DFT results

[HSE06] rhombohedral AlLaO3, interstitial W diffusion, q=+2, unpaired electrons: 2 (remark: If the spin changes on the way, to 0 unpaired electrons, the barrier in r2SCAN could be as low as 1.05 eV, or lower if opposite spins part; If the spin changes on the way, to 0 unpaired electrons, the barrier in HSE06 could be as low as 1.02 eV, or lower if opposite spins part): migration energy along [1 2 -1] = 1.48 eV
[HSE06] (101)-oriented MnLa2BaS5 surface (I4/mcm, No. 140), top layer La, then S, from the bulk band edges: conduction band minimum below the vacuum level = 2.34 eV
[r2SCAN with HSE06 band edges] TiGeO4 (Cmmm, No. 65), vanadium substituting for Ti: full width at half maximum of the emission band at 300 K for hole capture at charge 0 = 0.64 eV
[r2SCAN+rVV10 with HSE06 band edges] chalcopyrite CdGeAs2 (I-42d), O on As's site, in the growth that favours it most: formation energy (EF = Eg/2) = 1.66 eV